DFT results

terbium sesquitelluride in No. 70
functional: r²SCAN+rVV10
bulk modulus B: 36 GPa

SnNiP in No. 14
functional: r²SCAN
bulk modulus B: 114 GPa

Ti5CaO11 in No. 14
functional: r²SCAN
bulk modulus B: 122 GPa

La2C in No. 166
functional: GGA-PBEsol
bulk modulus B: 37 GPa

rocksalt strontium polonide
functional: r²SCAN+rVV10
bulk modulus B: 33 GPa

CaZrNi2Si2 in P-3m1
functional: r²SCAN
bulk modulus B: 97 GPa

Sc4Mg in I4/mmm
functional: r²SCAN+rVV10
bulk modulus B: 54 GPa

Sn2GaTbO7 in No. 14
functional: r²SCAN+rVV10
bulk modulus B: 105 GPa

IrYGe in No. 62
functional: r²SCAN
bulk modulus B: 144 GPa

CoNb3 in No. 223
functional: r²SCAN
bulk modulus B: 187 GPa

Al5Ni3Hf2 in No. 36
functional: r²SCAN
bulk modulus B: 142 GPa

SrMo2O12As2 in No. 14
functional: r²SCAN
bulk modulus B: 60 GPa